| Crystal | Symmetry | Case | Theory | Remark | Largest shift of a host atom [Å] |
|---|---|---|---|---|---|
| tetragonal PdRhLa4 | P4/mcc | neutral interstitial O atom (O_i), calculated in a cell of 24 atoms | r²SCAN | - | 0.158 |
| rhombohedral Al4B3P3As4 | R3m | neutral vacant As site (Va_As) (site 3 of 4), calculated in a cell of 56 atoms | r²SCAN | - | 0.294 |
| rhombohedral Cr2ZrHf2N5 | R-3m | neutral N self-interstitial (N_i), calculated in a cell of 40 atoms | r²SCAN | - | 0.649 |
| cubic CaBa3 | Fm-3m | neutral Ca self-interstitial (Ca_i), calculated in a cell of 32 atoms | PBEsol | - | 1.549 |
| monoclinic Ba9Ge4O | C2/m | neutral vacant Ba site (Va_Ba) (14-fold site), calculated in a cell of 28 atoms | r²SCAN | - | 1.139 |
| monoclinic Pb4S3Te | Cm | neutral interstitial H atom (H_i), calculated in a cell of 32 atoms | r2SCAN+rVV10 | - | 0.579 |
| hexagonal GaEuGe | P63/mmc | neutral Eu self-interstitial (Eu_i), calculated in a cell of 36 atoms | PBEsol | - | 0.697 |
| Li3NbO4 | Pmn21 | neutral O interstitial, 32-atom cell | HSE06 | - | 0.558 |
| Y3Sc3IrTe2 | P31m | neutral Ir interstitial, 27-atom cell | r²SCAN | - | 1.309 |
| tetragonal In5RuY | P4/mmm | neutral Y self-interstitial (Y_i), calculated in a cell of 28 atoms | r²SCAN | - | 0.311 |
| Cs2NaVO4 | P21/m | neutral Cu interstitial, 32-atom cell | r²SCAN | - | 1.131 |
| orthorhombic Si2GeSn | Ama2 | neutral vacant Si site (Va_Si) (next to 1 Ge and 3 Si), calculated in a cell of 32 atoms | r²SCAN | - | 2.523 |
| Cs2NaVI6 | P-3m1 | neutral Na interstitial, 30-atom cell | r²SCAN | - | 0.476 |
| rhombohedral AgBa6N | R-3 | neutral vacant Ba site (Va_Ba), calculated in a cell of 32 atoms | PBEsol | - | 1.386 |
| tetragonal barium tungstate | - | neutral O self-interstitial (O_i), calculated in a cell of 24 atoms | r²SCAN | - | 0.803 |
| hexagonal GaNb2N | P63/mmc | neutral interstitial B atom (B_i), calculated in a cell of 32 atoms | PBEsol | - | 0.280 |
| triclinic Ga4In7Sr3 | P-1 | neutral vacant In site (Va_In) (4-fold site), calculated in a cell of 28 atoms | r²SCAN | - | 0.258 |
| rhombohedral Zr5C3N2 | R-3m | neutral interstitial H atom (H_i), calculated in a cell of 40 atoms | r²SCAN | - | 0.099 |
| CuHf2Bi3 | P-4m2 | neutral Hf interstitial, 24-atom cell | r²SCAN | - | 2.350 |
| SnGe2Si9 | Cm | neutral Sn interstitial, 36-atom cell | r²SCAN | - | 1.562 |
| monoclinic Ni4Mg3P4 | C2/m | neutral interstitial B atom (B_i), calculated in a cell of 33 atoms | r²SCAN | - | 0.568 |
| InAl5P6 | C222 | neutral In interstitial, 24-atom cell | r²SCAN | - | 1.564 |
| tetragonal Pd12Sc3Sb | P4/mmm | neutral interstitial C atom (C_i), calculated in a cell of 32 atoms | r²SCAN | - | 0.216 |
| MgCd4HgTe6 | Cm | neutral Mg interstitial, 36-atom cell | r²SCAN | - | 2.765 |
| Co4AsSb3 | Pmm2 | neutral As interstitial, 32-atom cell | PBEsol | - | 2.071 |
| monoclinic Ti5NbO12 | C2/m | neutral interstitial H atom (H_i), calculated in a cell of 36 atoms | r²SCAN | - | 0.196 |
| rhombohedral GeSi6 | R-3m | neutral interstitial Cu atom (Cu_i), calculated in a cell of 42 atoms | r²SCAN | - | 0.062 |
| Ga3AlN2As2 | Pm | neutral Li interstitial, 32-atom cell | r²SCAN | doubtful: a reported test of magnetic order or of stability may not show what is said of it | 1.613 |
| CaAg2GeF8 | Cmmm | neutral Ge interstitial, 24-atom cell | r²SCAN | - | 1.693 |
| triclinic H2PbAlO2F3 | P-1 | neutral F self-interstitial (F_i), calculated in a cell of 36 atoms | HSE06 | - | 0.540 |
| tetragonal Al4Ni2CoTi | P4/mmm | neutral interstitial H atom (H_i), calculated in a cell of 32 atoms | r²SCAN | - | 0.147 |
| tetragonal IrSr5Ba4 | I4/mmm | neutral Sr self-interstitial (Sr_i), calculated in a cell of 30 atoms | r²SCAN | - | 1.502 |